Calculated properties

* gallium phosphide (GaP), F-on-P substitution (FP), neutral, F relaxed off the site, like an interstitial beside a vacancy, 1e20 defects/cm³: r2SCAN + T-matrix and Boltzmann transport (remark: this method missed its lab check) lattice thermal conductivity at 300 K with defect scattering from the mass difference only 101 W/(m K), phonon thermal conductivity at 300 K with defect-induced force-constant changes but no mass difference 31.4 W/(m K)